| formula | space group | case | functional | Ead of NH3 on a metal(loid) cation [eV] |
|---|---|---|---|---|
| Co2O3 | R-3c | (0001) surface, on: cation | r2SCAN+U | -0.95 |